Simulation summary

DFT (PBEsol) run on rock-salt GaTe (space group Fm-3m), (110) surface, 6.1 Å film finished: specific surface energy = 0.52 J/m2
PET-OMAD-S (machine-learned potential) run on monoclinic Na2CdSiSeS3 (space group Cm) finished: K0 = 33 GPa
DD-RSH-CAM run on 2H-SnS2 finished: calculated Eg = 2.68 eV [lab value: band gap = 2.2 eV (2H, indirect)]
WC run on tetragonal Ag2HgSiSe4 (space group I-42m), (100) slab, film thickness 14.6 Å finished: CBM depth below vacuum = 5.10 eV
HSE06 hybrid DFT run on monoclinic ZnAl2SnN4 (space group Pm), bismuth incorporated on the tin sublattice, on 1 of 4 sublattice sites finished: calculated ε(lowest unoccupied) − ε(highest occupied) = 0.787 eV, net spin magnetisation per cell = 1 μ_B, largest atomic spin magnetic moment = 0.325 μ_B
MACE-MPA-0 (machine-learned potential) run on orthorhombic YCu2Zn (space group Pnma) finished: shear modulus (VRH average) = 30.58 GPa, Young's modulus (Voigt–Reuss–Hill average) = 81.37 GPa, VRH Poisson's ratio = 0.330, longitudinal wave velocity of the polycrystalline aggregate = 4.218 km/s, isotropic aggregate VS = 2.123 km/s, Debye temperature from elastic constants = 274.5 K
DFT-LDA run on monoclinic Si (space group P2_1/m) finished: calculated largest spacing between adjacent energy levels near the Fermi level = 0.696 eV, calculated ε(lowest unoccupied) − ε(highest occupied) = 0.696 eV [lab value: Si (diamond, Fd-3m): band gap = 1.11 eV (298 K)]
r2SCAN meta-GGA run on orthorhombic Y2PdCuAl4 (space group Amm2), gallium incorporated on the aluminum sublattice (12-fold site), on 1 of 16 sublattice sites finished: ΔE_sub = -0.08 eV
r2SCAN+SOC run on tetragonal YAuGa6 (space group P4/mmm) finished: N(E) within ~0.4 eV of EF = 0.241 states/eV per atom
SG4 run on In8N3P2As3 (space group Pm), neutral N vacancy (site 2 of 3), 32-atom cell, from the pure elements (remark: doubtful: it includes the strain energy of another functional's geometry) finished: formation energy = 0.08 eV
DFT (PBEsol) run on tetragonal BaGd2PdO5 (space group P4/mbm), (101) slab, film thickness 6.5 Å finished: CBM depth below vacuum = 3.20 eV
MACE-MPA-0 (machine-learned potential) run on monoclinic InFeTa2O8 (space group Cm) finished: shear modulus (VRH average) = 49.64 GPa, Young's modulus (Voigt–Reuss–Hill average) = 134.8 GPa, highest Gamma-point phonon wavenumber of the calculated cell = 879.0 cm-1, alloy formation enthalpy from the C2/m parent compounds InTaO4 and FeTaO4 = 17.35 meV per atom, VRH Poisson's ratio = 0.358, longitudinal wave velocity of the polycrystalline aggregate = 5.870 km/s
r2SCAN+rVV10 run on monoclinic Ca2Fe2Ge2N (space group C2/m) finished: N(E) within ~0.4 eV of EF = 0.478 states/eV per atom
r2SCAN meta-GGA run on RbKGe2H6 (space group Pm) finished: cell volume per atom = 17.9 A^3/atom
v2-sregTM run on Nb2Rh3Zn (space group P4/mmm), (110) surface, 8.1 Å film finished: workfunction = 4.59 eV
MS-PBEl run on UNi4Zn (space group F-43m), Cu substituting for Zn, 1 in 4 (remark: doubtful: it includes the strain energy of another functional's geometry) finished: ΔE_sub = 0.18 eV